Relaxed structures from a DFT study of the etch step (*Ge)3Ge(CH3) + HF(g) → (*Ge)2GeF(CH3) + *GeH (HF breaking the Ge-Ge back bond) on Ge(111), with one H on each top Ge atom

They can include metastable forms and reference structures, such as a clean host or a free molecule. Learned potentials proposed many of the starting structures, and made any amorphous part.

A slab (CFGe54H21), relaxed in r2SCAN+rVV10 with the first 27 atoms held:
77
Lattice="11.9997 0 0 -5.9999 10.3921 0 0 0 25" pbc="T T F"
H 0 0 6
H 4 0 6
H 8 0 6
H -2 3.464 6
H 2 3.464 6
H 6 3.464 6
H -4 6.928 6
H 0 6.928 6
H 4 6.928 6
Ge 0 0 7.541
Ge 4 0 7.541
Ge 8 0 7.541
Ge -2 3.464 7.541
Ge 2 3.464 7.541
Ge 6 3.464 7.541
Ge -4 6.928 7.541
Ge 0 6.928 7.541
Ge 4 6.928 7.541
Ge 0 2.309 8.358
Ge 4 2.309 8.358
Ge 8 2.309 8.358
Ge -2 5.773 8.358
Ge 2 5.773 8.358
Ge 6 5.773 8.358
Ge -4 9.237 8.358
Ge 0 9.237 8.358
Ge 4 9.237 8.358
Ge 0.002 2.308 10.794
Ge 4.001 2.307 10.794
Ge 8.001 2.305 10.792
Ge -1.996 5.771 10.794
Ge 2.002 5.772 10.794
Ge 5.999 5.775 10.796
Ge -4.001 9.235 10.797
Ge 0.004 9.236 10.794
Ge 4.003 9.235 10.796
Ge 2.003 1.152 11.612
Ge 6.002 1.152 11.613
Ge 10.002 1.152 11.609
Ge 0.005 4.616 11.612
Ge 4.003 4.616 11.611
Ge 8.002 4.614 11.602
Ge -1.996 8.082 11.605
Ge 2.005 8.08 11.612
Ge 6.002 8.081 11.626
Ge 10.003 1.15 14.046
Ge 4.002 4.629 14.048
Ge 8.003 4.597 14.039
Ge -1.981 8.087 14.044
Ge 6.003 1.15 14.054
Ge 1.999 1.152 14.05
Ge 0.006 4.615 14.051
Ge 2.018 8.075 14.051
Ge 5.982 8.084 14.075
Ge 0.002 0.007 14.847
Ge 4 0 14.836
Ge -1.992 3.457 14.831
Ge 2.01 3.46 14.831
Ge 5.997 3.461 14.83
Ge -3.987 6.918 14.784
Ge 0.014 6.925 14.831
Ge 2.005 10.386 14.833
Ge 3.999 6.918 14.892
H -3.921 6.854 16.343
H -0.005 0.035 16.384
H 2.007 3.458 16.374
H 6.014 3.464 16.373
H 10 3.459 16.373
H 0.002 6.924 16.373
H -2 10.38 16.378
H 2.012 10.39 16.375
C 3.962 6.888 16.857
H 4.789 6.287 17.235
H 3.019 6.454 17.192
H 4.06 7.901 17.247
H 7.252 7.83 17.336
F 6.745 8.351 17.921

A slab (CFGe54H21), relaxed in r2SCAN+rVV10 with the first 27 atoms held:
77
Lattice="11.9997 0 0 -5.9999 10.3921 0 0 0 25" pbc="T T F"
H 0 0 6
H 4 0 6
H 8 0 6
H -2 3.464 6
H 2 3.464 6
H 6 3.464 6
H -4 6.928 6
H 0 6.928 6
H 4 6.928 6
Ge 0 0 7.541
Ge 4 0 7.541
Ge 8 0 7.541
Ge -2 3.464 7.541
Ge 2 3.464 7.541
Ge 6 3.464 7.541
Ge -4 6.928 7.541
Ge 0 6.928 7.541
Ge 4 6.928 7.541
Ge 0 2.309 8.358
Ge 4 2.309 8.358
Ge 8 2.309 8.358
Ge -2 5.773 8.358
Ge 2 5.773 8.358
Ge 6 5.773 8.358
Ge -4 9.237 8.358
Ge 0 9.237 8.358
Ge 4 9.237 8.358
Ge 0.003 2.31 10.794
Ge 4.005 2.309 10.793
Ge 7.998 2.309 10.792
Ge -1.998 5.772 10.794
Ge 2.003 5.772 10.793
Ge 6.002 5.774 10.795
Ge -3.999 9.233 10.796
Ge 0.003 9.235 10.794
Ge 4.004 9.233 10.796
Ge 2.006 1.153 11.604
Ge 6.003 1.15 11.614
Ge 10.001 1.153 11.601
Ge 0.004 4.618 11.611
Ge 4.004 4.617 11.609
Ge 8.003 4.616 11.608
Ge -1.995 8.08 11.611
Ge 2.005 8.08 11.612
Ge 6.003 8.08 11.627
Ge 2.021 1.161 14.044
Ge 9.988 1.161 14.038
Ge 4.009 4.63 14.045
Ge 8.003 4.616 14.046
Ge 6.004 1.152 14.055
Ge 0.006 4.617 14.051
Ge -1.996 8.075 14.05
Ge 2.019 8.07 14.05
Ge 5.999 8.059 14.075
Ge 0.005 0.006 14.781
Ge -1.995 3.464 14.831
Ge 2.013 3.468 14.829
Ge 6.004 3.462 14.831
Ge -3.985 6.916 14.846
Ge 0.01 6.927 14.831
Ge -1.992 10.382 14.837
Ge 2.004 10.38 14.83
Ge 4 6.918 14.893
H -0.013 0.094 16.34
H -1.994 3.453 16.372
H 2.012 3.458 16.372
H 6.008 3.466 16.374
H -3.961 6.893 16.383
H 0.008 6.923 16.373
H -2 10.384 16.379
H 2.018 10.39 16.372
C 3.968 6.871 16.858
H 3.09 6.314 17.188
H 4.87 6.387 17.232
H 3.927 7.884 17.257
H 6.425 9.277 17.336
F 6.609 8.575 17.922

A slab (CFGe54H21), relaxed in r2SCAN+rVV10 with the first 27 atoms held:
77
Lattice="11.9997 0 0 -5.9999 10.3921 0 0 0 25" pbc="T T F"
H 0 0 6
H 4 0 6
H 8 0 6
H -2 3.464 6
H 2 3.464 6
H 6 3.464 6
H -4 6.928 6
H 0 6.928 6
H 4 6.928 6
Ge 0 0 7.541
Ge 4 0 7.541
Ge 8 0 7.541
Ge -2 3.464 7.541
Ge 2 3.464 7.541
Ge 6 3.464 7.541
Ge -4 6.928 7.541
Ge 0 6.928 7.541
Ge 4 6.928 7.541
Ge 0 2.309 8.358
Ge 4 2.309 8.358
Ge 8 2.309 8.358
Ge -2 5.773 8.358
Ge 2 5.773 8.358
Ge 6 5.773 8.358
Ge -4 9.237 8.358
Ge 0 9.237 8.358
Ge 4 9.237 8.358
Ge 0.002 2.308 10.794
Ge 4.001 2.311 10.797
Ge 8.004 2.307 10.794
Ge -1.995 5.775 10.792
Ge 2.005 5.771 10.796
Ge 5.999 5.772 10.796
Ge -3.999 9.236 10.794
Ge 0.003 9.233 10.793
Ge 4.002 9.236 10.794
Ge 2.004 1.152 11.611
Ge 6.003 1.15 11.604
Ge 10.005 1.152 11.612
Ge 0.005 4.618 11.609
Ge 4.004 4.618 11.628
Ge 8.006 4.618 11.602
Ge -1.998 8.082 11.613
Ge 2.005 8.079 11.613
Ge 6.003 8.081 11.611
Ge 6.006 1.134 14.043
Ge 2.002 1.155 14.05
Ge 0.008 4.618 14.046
Ge 8.023 4.626 14.04
Ge 5.991 8.074 14.049
Ge 10.006 1.15 14.052
Ge 3.992 4.632 14.077
Ge -1.995 8.081 14.054
Ge 2.016 8.07 14.051
Ge -1.987 3.459 14.832
Ge 1.996 3.457 14.846
Ge 6.018 3.456 14.782
Ge -3.998 6.931 14.831
Ge 0.008 6.926 14.832
Ge -5.992 10.384 14.831
Ge -1.999 10.391 14.836
Ge 2.009 10.381 14.831
Ge 4.007 6.934 14.895
H 6.104 3.429 16.341
H 4.011 0.004 16.378
H 8.001 0.001 16.373
H 1.966 3.446 16.384
H -1.986 3.463 16.373
H -3.992 6.915 16.374
H 0.004 6.921 16.374
H -5.989 10.389 16.373
C 4.009 6.996 16.86
H 4.924 6.548 17.247
H 3.953 8.036 17.182
H 4.841 3.668 17.343
H 3.157 6.443 17.252
F 4.161 3.877 17.946

A slab (CFGe54H21), relaxed in r2SCAN+rVV10 with the first 27 atoms held:
77
Lattice="11.9997 0 0 -5.9999 10.3921 0 0 0 25" pbc="T T F"
H 0 0 6
H 4 0 6
H 8 0 6
H -2 3.464 6
H 2 3.464 6
H 6 3.464 6
H -4 6.928 6
H 0 6.928 6
H 4 6.928 6
Ge 0 0 7.541
Ge 4 0 7.541
Ge 8 0 7.541
Ge -2 3.464 7.541
Ge 2 3.464 7.541
Ge 6 3.464 7.541
Ge -4 6.928 7.541
Ge 0 6.928 7.541
Ge 4 6.928 7.541
Ge 0 2.309 8.358
Ge 4 2.309 8.358
Ge 8 2.309 8.358
Ge -2 5.773 8.358
Ge 2 5.773 8.358
Ge 6 5.773 8.358
Ge -4 9.237 8.358
Ge 0 9.237 8.358
Ge 4 9.237 8.358
Ge -3.933 9.277 10.74
Ge -0.014 2.304 10.794
Ge 4.007 2.35 10.816
Ge 7.989 2.301 10.795
Ge -2.01 5.761 10.793
Ge 1.991 5.766 10.812
Ge 6.002 5.79 10.795
Ge 0.037 9.22 10.815
Ge 4.014 9.226 10.795
Ge 6.088 8.131 11.484
Ge 5.99 1.145 11.616
Ge 9.987 1.141 11.612
Ge 2.004 1.167 11.586
Ge -0.013 4.607 11.625
Ge 7.985 4.608 11.612
Ge -1.988 8.074 11.584
Ge 3.998 4.666 11.693
Ge 2.04 8.051 11.691
H 4.724 7.331 13.94
Ge 6.048 8.101 13.874
Ge 1.926 1.069 14.01
Ge -2.103 8.054 14.008
Ge 5.952 1.119 14.056
Ge 9.948 1.12 14.053
Ge -0.047 4.587 14.068
Ge 7.95 4.581 14.054
Ge 3.93 4.56 14.172
Ge 1.926 8.04 14.17
Ge 1.922 3.337 14.824
Ge 9.951 3.428 14.839
Ge -0.14 6.916 14.821
Ge 7.917 6.893 14.806
Ge 5.931 10.322 14.809
Ge -2.059 10.351 14.813
Ge 5.968 3.416 14.876
Ge 1.95 10.374 14.876
Ge 3.357 6.547 15.522
H 7.897 6.964 16.341
F 4.744 7.347 16.303
H 5.983 10.267 16.344
H 7.963 0.045 16.416
H 1.894 3.253 16.363
H 6.03 3.391 16.417
H 9.958 3.43 16.381
H -0.229 6.932 16.36
H -2.068 10.342 16.355
H 1.551 5.522 17.07
C 2.489 6.051 17.208
H 3.189 5.423 17.76
H 2.316 6.972 17.765

A slab (CFGe54H21), relaxed in r2SCAN+rVV10 with the first 27 atoms held:
77
Lattice="11.9997 0 0 -5.9999 10.3921 0 0 0 25" pbc="T T F"
H 0 0 6
H 4 0 6
H 8 0 6
H -2 3.464 6
H 2 3.464 6
H 6 3.464 6
H -4 6.928 6
H 0 6.928 6
H 4 6.928 6
Ge 0 0 7.541
Ge 4 0 7.541
Ge 8 0 7.541
Ge -2 3.464 7.541
Ge 2 3.464 7.541
Ge 6 3.464 7.541
Ge -4 6.928 7.541
Ge 0 6.928 7.541
Ge 4 6.928 7.541
Ge 0 2.309 8.358
Ge 4 2.309 8.358
Ge 8 2.309 8.358
Ge -2 5.773 8.358
Ge 2 5.773 8.358
Ge 6 5.773 8.358
Ge -4 9.237 8.358
Ge 0 9.237 8.358
Ge 4 9.237 8.358
Ge -3.929 9.279 10.737
Ge -0.015 2.302 10.792
Ge 7.989 2.3 10.795
Ge 4.008 2.354 10.818
Ge -2.012 5.76 10.792
Ge 1.991 5.766 10.814
Ge 6 5.791 10.796
Ge 0.04 9.219 10.817
Ge 4.014 9.225 10.796
Ge 6.093 8.134 11.477
Ge 5.989 1.145 11.616
Ge 9.985 1.139 11.612
Ge 2.005 1.169 11.582
Ge -0.015 4.606 11.618
Ge 7.984 4.608 11.612
Ge -1.986 8.074 11.582
Ge 3.997 4.67 11.705
Ge 2.042 8.049 11.701
H 4.722 7.327 13.912
Ge 6.046 8.1 13.863
Ge 1.925 1.069 14.005
Ge -2.103 8.053 14.004
Ge 5.951 1.119 14.055
Ge 9.945 1.117 14.053
Ge -0.054 4.582 14.058
Ge 7.947 4.58 14.053
Ge 3.927 4.568 14.192
Ge 1.929 8.034 14.188
Ge 1.911 3.338 14.819
Ge 9.947 3.425 14.837
Ge -0.144 6.906 14.817
Ge 7.915 6.893 14.8
Ge 5.93 10.319 14.803
Ge -2.061 10.351 14.811
Ge 5.966 3.415 14.88
Ge 1.947 10.373 14.879
Ge 3.378 6.563 15.555
H 7.893 6.967 16.335
F 4.795 7.384 16.263
H 5.986 10.263 16.338
H 7.961 0.053 16.419
H 1.85 3.235 16.357
H 6.037 3.385 16.42
H 9.958 3.43 16.379
H -0.263 6.9 16.354
H -2.072 10.342 16.353
C 2.565 6.104 17.287
H 2.441 5.029 17.397
H 1.599 6.588 17.412
H 3.264 6.474 18.036

A slab (CFGe54H21), relaxed in r2SCAN+rVV10 with the first 27 atoms held:
77
Lattice="11.9997 0 0 -5.9999 10.3921 0 0 0 25" pbc="T T F"
H 0 0 6
H 4 0 6
H 8 0 6
H -2 3.464 6
H 2 3.464 6
H 6 3.464 6
H -4 6.928 6
H 0 6.928 6
H 4 6.928 6
Ge 0 0 7.541
Ge 4 0 7.541
Ge 8 0 7.541
Ge -2 3.464 7.541
Ge 2 3.464 7.541
Ge 6 3.464 7.541
Ge -4 6.928 7.541
Ge 0 6.928 7.541
Ge 4 6.928 7.541
Ge 0 2.309 8.358
Ge 4 2.309 8.358
Ge 8 2.309 8.358
Ge -2 5.773 8.358
Ge 2 5.773 8.358
Ge 6 5.773 8.358
Ge -4 9.237 8.358
Ge 0 9.237 8.358
Ge 4 9.237 8.358
Ge -0.06 9.272 10.741
Ge 0.014 2.301 10.795
Ge 3.998 2.345 10.816
Ge 8.018 2.303 10.794
Ge -1.986 5.76 10.794
Ge 2.004 5.786 10.795
Ge 6.012 5.766 10.812
Ge -4.032 9.22 10.816
Ge 3.991 9.226 10.795
Ge 1.922 8.127 11.485
Ge 2.016 1.145 11.617
Ge 10.02 1.141 11.612
Ge 6.005 1.163 11.585
Ge 0.021 4.608 11.612
Ge 8.019 4.607 11.624
Ge -2.005 8.073 11.585
Ge 4.01 4.661 11.69
Ge 5.968 8.052 11.69
Ge 1.959 8.105 13.875
Ge 6.08 1.072 14.009
H 3.284 7.337 13.952
Ge -1.89 8.054 14.009
Ge 2.055 1.122 14.057
Ge 10.059 1.12 14.054
Ge 0.058 4.584 14.053
Ge 8.055 4.586 14.067
Ge 4.079 4.564 14.17
Ge 6.087 8.041 14.168
Ge 6.087 3.338 14.822
Ge -1.94 3.429 14.839
Ge -3.849 6.914 14.821
Ge 0.093 6.894 14.806
Ge 2.076 10.326 14.807
Ge -1.931 10.352 14.813
Ge 2.044 3.42 14.875
Ge -5.94 10.375 14.876
Ge 4.655 6.551 15.514
H 0.119 6.964 16.341
F 3.273 7.351 16.305
H 2.027 10.269 16.342
H 0.052 0.043 16.417
H 6.121 3.249 16.361
H -1.942 3.43 16.381
H 1.986 3.395 16.416
H -3.756 6.929 16.36
H -1.917 10.344 16.355
H 6.453 5.501 17.053
C 5.527 6.05 17.197
H 5.724 6.97 17.747
H 4.819 5.439 17.758
